First-principles data

Nb$_2$Ni$_3$Pd$_3$ intermetallic (P2$_1$/m), (001) facet, slab: large by learned potential, on a structure that it relaxed and DFT didn't => machine-learning force field (MLFF) adsorption energy ΔE$_{ads}$ of C at a geometry relaxed only with the MLFF 3.22 eV, machine-learning force field (MLFF) adsorption energy ΔE$_{ads}$ of O at a geometry relaxed only with the MLFF -0.66 eV, carbon adsorption energy minus oxygen adsorption energy from a machine-learning force field (MLFF), on an MLFF-optimised structure not optimised by DFT 3.88 eV
Ti$_2$NiPt intermetallic (Pmmn), (001) facet by learned potential, on a structure that it relaxed and DFT didn't => machine-learning force field (MLFF) adsorption energy ΔE$_{ads}$ of C at a geometry relaxed only with the MLFF 2.48 eV, machine-learning force field (MLFF) adsorption energy ΔE$_{ads}$ of O at a geometry relaxed only with the MLFF -2.19 eV, carbon adsorption energy minus oxygen adsorption energy from a machine-learning force field (MLFF), on an MLFF-optimised structure not optimised by DFT 4.66 eV